a collision-limit estimate on ωB97M(2)//PBE0-D3(BJ) run on gas-phase reaction MoCl3(OiPr)2 → MoCl2(OiPr)2 + Cl (remark: not checked against measurements) finished: log10 of an upper bound on the high-pressure rate constant in s⁻¹ (200 °C) = -13.8, log10 of an upper bound on the high-pressure rate constant in s⁻¹ (300 °C) = -8.4, log10 of an upper bound on the high-pressure rate constant in s⁻¹ (400 °C) = -4.6
a collision-limit estimate on CCSD(T)//PBE0-D3(BJ) run on the gas-phase reaction LaBr → La + Br (remark: not checked against measurements; a ground state's spin is unsure; spin-orbit coupling is treated only roughly) finished: log10 of an upper bound on the high-pressure rate constant in s⁻¹ (200 °C) = -32.7, log10 of an upper bound on the high-pressure rate constant in s⁻¹ (300 °C) = -24.5, log10 of an upper bound on the high-pressure rate constant in s⁻¹ (400 °C) = -18.7
a collision-limit estimate on ωB97M(2)//PBE0-D3(BJ) run on gas-phase reaction InMe2(NHiPr) → InMe2 + NHiPr (remark: not checked against measurements) finished: log10 of an upper bound on the high-pressure rate constant in s⁻¹ (200 °C) = -13.4, log10 of an upper bound on the high-pressure rate constant in s⁻¹ (300 °C) = -7.6, log10 of an upper bound on the high-pressure rate constant in s⁻¹ (400 °C) = -3.4
a collision-limit estimate on ωB97M(2)//PBE0-D3(BJ) run on the gas-phase reaction [Lu(NMe2)3]2 → 2 Lu(NMe2)3 (remark: not checked against measurements) finished: log10 of an upper bound on the high-pressure rate constant in s⁻¹ (200 °C) = -11.6, log10 of an upper bound on the high-pressure rate constant in s⁻¹ (300 °C) = -6.2, log10 of an upper bound on the high-pressure rate constant in s⁻¹ (400 °C) = -2.4
a collision-limit estimate on r2SCAN-D4//PBE0-D3(BJ) run on the gas-phase reaction Ta(NtBu)F3 → Ta(NtBu)F2 + F (remark: not checked against measurements) finished: log10 of an upper bound on the high-pressure rate constant in s⁻¹ (200 °C) = -50.6, log10 of an upper bound on the high-pressure rate constant in s⁻¹ (300 °C) = -38.6, log10 of an upper bound on the high-pressure rate constant in s⁻¹ (400 °C) = -30.1
a collision-limit estimate on PBE0-D3(BJ) run on gas-phase reaction AlF2Cl → AlF2 + Cl (remark: not checked against measurements) finished: log10 of an upper bound on the high-pressure rate constant in s⁻¹ (200 °C) = -35.3, log10 of an upper bound on the high-pressure rate constant in s⁻¹ (300 °C) = -26.2, log10 of an upper bound on the high-pressure rate constant in s⁻¹ (400 °C) = -19.9
a collision-limit estimate on PBE0-D3(BJ) run on gas-phase reaction GeCl2(NCMe) → GeCl2 + MeCN, NCMe: acetonitrile (remark: not checked against measurements) finished: log10 of an upper bound on the high-pressure rate constant in s⁻¹ (200 °C) = 11.2, log10 of an upper bound on the high-pressure rate constant in s⁻¹ (300 °C) = 12.2, log10 of an upper bound on the high-pressure rate constant in s⁻¹ (400 °C) = 12.8
a collision-limit estimate on CCSD(T)//PBE0-D3(BJ) run on gas-phase reaction [Mg(CF3)2]2 → 2 Mg(CF3)2 (remark: not checked against measurements; a species has a lower, rearranged form) finished: log10 of an upper bound on the high-pressure rate constant in s⁻¹ (200 °C) = -3.7, log10 of an upper bound on the high-pressure rate constant in s⁻¹ (300 °C) = 0.2, log10 of an upper bound on the high-pressure rate constant in s⁻¹ (400 °C) = 2.9
a collision-limit estimate on CCSD(T)//PBE0-D3(BJ) run on gas-phase reaction TiCl3(OMe) → TiCl3 + OMe (remark: not checked against measurements) finished: log10 of an upper bound on the high-pressure rate constant in s⁻¹ (200 °C) = -26.2, log10 of an upper bound on the high-pressure rate constant in s⁻¹ (300 °C) = -18.4, log10 of an upper bound on the high-pressure rate constant in s⁻¹ (400 °C) = -12.9
a collision-limit estimate on r2SCAN-D4//PBE0-D3(BJ) run on gas-phase reaction AlH2Et → AlHEt + H (remark: not checked against measurements) finished: log10 of an upper bound on the high-pressure rate constant in s⁻¹ (200 °C) = -20.6, log10 of an upper bound on the high-pressure rate constant in s⁻¹ (300 °C) = -14.1, log10 of an upper bound on the high-pressure rate constant in s⁻¹ (400 °C) = -9.5
a collision-limit estimate on ωB97M-V//PBE0-D3(BJ) run on gas-phase reaction SiMe2Cl2 → SiMe2Cl + Cl (remark: not checked against measurements) finished: log10 of an upper bound on the high-pressure rate constant in s⁻¹ (200 °C) = -36.5, log10 of an upper bound on the high-pressure rate constant in s⁻¹ (300 °C) = -27.1, log10 of an upper bound on the high-pressure rate constant in s⁻¹ (400 °C) = -20.5
a collision-limit estimate on CCSD(T)//PBE0-D3(BJ) run on the gas-phase reaction WCl5(py) → WCl5 + pyridine, py: pyridine (remark: not checked against measurements; spin-orbit coupling is treated only roughly) finished: log10 of an upper bound on the high-pressure rate constant in s⁻¹ (200 °C) = 4.7, log10 of an upper bound on the high-pressure rate constant in s⁻¹ (300 °C) = 7.1, log10 of an upper bound on the high-pressure rate constant in s⁻¹ (400 °C) = 8.8
a collision-limit estimate on PBE0-D3(BJ) run on the gas-phase reaction [Pb(OH)2]2 → 2 Pb(OH)2 (remark: not checked against measurements) finished: log10 of an upper bound on the high-pressure rate constant in s⁻¹ (200 °C) = 0.9, log10 of an upper bound on the high-pressure rate constant in s⁻¹ (300 °C) = 4.1, log10 of an upper bound on the high-pressure rate constant in s⁻¹ (400 °C) = 6.2
a collision-limit estimate on r2SCAN-D4//PBE0-D3(BJ) run on gas-phase reaction Sr(OH)2 → Sr(OH) + OH (remark: not checked against measurements) finished: log10 of an upper bound on the high-pressure rate constant in s⁻¹ (200 °C) = -30.0, log10 of an upper bound on the high-pressure rate constant in s⁻¹ (300 °C) = -21.8, log10 of an upper bound on the high-pressure rate constant in s⁻¹ (400 °C) = -16.1
a collision-limit estimate on PBE0-D3(BJ) run on gas-phase reaction InMe2(NiPr2) → InMe2 + NiPr2 (remark: not checked against measurements) finished: log10 of an upper bound on the high-pressure rate constant in s⁻¹ (200 °C) = -6.8, log10 of an upper bound on the high-pressure rate constant in s⁻¹ (300 °C) = -2.1, log10 of an upper bound on the high-pressure rate constant in s⁻¹ (400 °C) = 1.2
a collision-limit estimate on ωB97M-V//PBE0-D3(BJ) run on gas-phase reaction Ti(NMe2)3(OCH2CF3) → Ti(NMe2)3 + OCH2CF3 (remark: not checked against measurements; unsure, as CCSD(T) disagrees) finished: log10 of an upper bound on the high-pressure rate constant in s⁻¹ (200 °C) = -28.9, log10 of an upper bound on the high-pressure rate constant in s⁻¹ (300 °C) = -20.3, log10 of an upper bound on the high-pressure rate constant in s⁻¹ (400 °C) = -14.3
a collision-limit estimate on r2SCAN-D4//PBE0-D3(BJ) run on gas-phase reaction TiCl2(OiPr)2 → TiCl2(OiPr) + OiPr (remark: not checked against measurements) finished: log10 of an upper bound on the high-pressure rate constant in s⁻¹ (200 °C) = -24.8, log10 of an upper bound on the high-pressure rate constant in s⁻¹ (300 °C) = -16.9, log10 of an upper bound on the high-pressure rate constant in s⁻¹ (400 °C) = -11.3
a collision-limit estimate on CCSD(T)//PBE0-D3(BJ) run on gas-phase reaction InBr3(NHMe2) → InBr3 + HNMe2 (remark: not checked against measurements) finished: log10 of an upper bound on the high-pressure rate constant in s⁻¹ (200 °C) = 2.7, log10 of an upper bound on the high-pressure rate constant in s⁻¹ (300 °C) = 5.5, log10 of an upper bound on the high-pressure rate constant in s⁻¹ (400 °C) = 7.4
a collision-limit estimate on ωB97M(2)//PBE0-D3(BJ) run on the gas-phase reaction Pt(CO)3(NMe3) → Pt(CO)2(NMe3) + CO (remark: not checked against measurements; at the collision or kT/h limit) finished: log10 of an upper bound on the high-pressure rate constant in s⁻¹ (400 °C) = 13.1
a collision-limit estimate on CCSD(T)//PBE0-D3(BJ) run on gas-phase reaction Hf(NCO)(NMe2)3 → Hf(NMe2)3 + NCO (remark: not checked against measurements) finished: log10 of an upper bound on the high-pressure rate constant in s⁻¹ (200 °C) = -42.1, log10 of an upper bound on the high-pressure rate constant in s⁻¹ (300 °C) = -31.5, log10 of an upper bound on the high-pressure rate constant in s⁻¹ (400 °C) = -24.0
a collision-limit estimate on ωB97M-V//PBE0-D3(BJ) run on the gas-phase reaction CuCl → Cu + Cl (remark: not checked against measurements) finished: log10 of an upper bound on the high-pressure rate constant in s⁻¹ (200 °C) = -26.5, log10 of an upper bound on the high-pressure rate constant in s⁻¹ (300 °C) = -19.3, log10 of an upper bound on the high-pressure rate constant in s⁻¹ (400 °C) = -14.2
a collision-limit estimate on CCSD(T)//PBE0-D3(BJ) run on gas-phase reaction Ir(Me-amd)(C2H4)2 → Ir(Me-amd)(C2H4) + C2H4, Me-amd: N,N'-dimethylacetamidinato (remark: not checked against measurements) finished: log10 of an upper bound on the high-pressure rate constant in s⁻¹ (200 °C) = -4.3, log10 of an upper bound on the high-pressure rate constant in s⁻¹ (300 °C) = -0.3, log10 of an upper bound on the high-pressure rate constant in s⁻¹ (400 °C) = 2.5
a collision-limit estimate on PBE0-D3(BJ) run on gas-phase reaction V(NMe2)4 → V(NMe2)3 + NMe2 (remark: not checked against measurements) finished: log10 of an upper bound on the high-pressure rate constant in s⁻¹ (200 °C) = -10.0, log10 of an upper bound on the high-pressure rate constant in s⁻¹ (300 °C) = -4.7, log10 of an upper bound on the high-pressure rate constant in s⁻¹ (400 °C) = -0.9
a collision-limit estimate on ωB97M(2)//PBE0-D3(BJ) run on gas-phase reaction Mg(MeCp)2 → Mg(MeCp) + MeCp (remark: not checked against measurements) finished: log10 of an upper bound on the high-pressure rate constant in s⁻¹ (200 °C) = -15.7, log10 of an upper bound on the high-pressure rate constant in s⁻¹ (300 °C) = -9.4, log10 of an upper bound on the high-pressure rate constant in s⁻¹ (400 °C) = -5.0
a collision-limit estimate on CCSD(T)//PBE0-D3(BJ) run on the gas-phase reaction WO2(NMe2)2 → WO2(NMe2) + NMe2 (remark: not checked against measurements) finished: log10 of an upper bound on the high-pressure rate constant in s⁻¹ (200 °C) = -20.5, log10 of an upper bound on the high-pressure rate constant in s⁻¹ (300 °C) = -13.4, log10 of an upper bound on the high-pressure rate constant in s⁻¹ (400 °C) = -8.5
a collision-limit estimate on CCSD(T)//PBE0-D3(BJ) run on gas-phase reaction MgCp(hmds) → MgCp + hmds, hmds: bis(trimethylsilyl)amido (remark: not checked against measurements) finished: log10 of an upper bound on the high-pressure rate constant in s⁻¹ (200 °C) = -25.7, log10 of an upper bound on the high-pressure rate constant in s⁻¹ (300 °C) = -17.8, log10 of an upper bound on the high-pressure rate constant in s⁻¹ (400 °C) = -12.3
a collision-limit estimate on ωB97M-V//PBE0-D3(BJ) run on gas-phase reaction SeClI → SeCl + I (remark: not checked against measurements; spin-orbit coupling is treated only roughly) finished: log10 of an upper bound on the high-pressure rate constant in s⁻¹ (200 °C) = -0.3, log10 of an upper bound on the high-pressure rate constant in s⁻¹ (300 °C) = 2.4, log10 of an upper bound on the high-pressure rate constant in s⁻¹ (400 °C) = 4.3
a collision-limit estimate on ωB97M-V//PBE0-D3(BJ) run on gas-phase reaction NbO(OH)3 → NbO(OH)2 + OH (remark: not checked against measurements) finished: log10 of an upper bound on the high-pressure rate constant in s⁻¹ (200 °C) = -35.9, log10 of an upper bound on the high-pressure rate constant in s⁻¹ (300 °C) = -26.4, log10 of an upper bound on the high-pressure rate constant in s⁻¹ (400 °C) = -19.8
a collision-limit estimate on ωB97M(2)//PBE0-D3(BJ) run on gas-phase reaction SeMe(NH2) → SeMe + NH2 (remark: not checked against measurements) finished: log10 of an upper bound on the high-pressure rate constant in s⁻¹ (200 °C) = -9.4, log10 of an upper bound on the high-pressure rate constant in s⁻¹ (300 °C) = -4.7, log10 of an upper bound on the high-pressure rate constant in s⁻¹ (400 °C) = -1.4
a collision-limit estimate on ωB97M(2)//PBE0-D3(BJ) run on gas-phase reaction ZrCl3(OAc) → ZrCl3 + OAc (remark: not checked against measurements) finished: log10 of an upper bound on the high-pressure rate constant in s⁻¹ (200 °C) = -38.3, log10 of an upper bound on the high-pressure rate constant in s⁻¹ (300 °C) = -28.3, log10 of an upper bound on the high-pressure rate constant in s⁻¹ (400 °C) = -21.3
a collision-limit estimate on PBE0-D3(BJ) run on gas-phase reaction MoCl5(NiPr2) → MoCl5 + NiPr2 (remark: not checked against measurements) finished: log10 of an upper bound on the high-pressure rate constant in s⁻¹ (200 °C) = 9.4, log10 of an upper bound on the high-pressure rate constant in s⁻¹ (300 °C) = 11.3, log10 of an upper bound on the high-pressure rate constant in s⁻¹ (400 °C) = 12.6
a collision-limit estimate on CCSD(T)//PBE0-D3(BJ) run on the gas-phase reaction S(OEt)2 → S(OEt) + OEt (remark: not checked against measurements) finished: log10 of an upper bound on the high-pressure rate constant in s⁻¹ (200 °C) = -9.4, log10 of an upper bound on the high-pressure rate constant in s⁻¹ (300 °C) = -4.2, log10 of an upper bound on the high-pressure rate constant in s⁻¹ (400 °C) = -0.5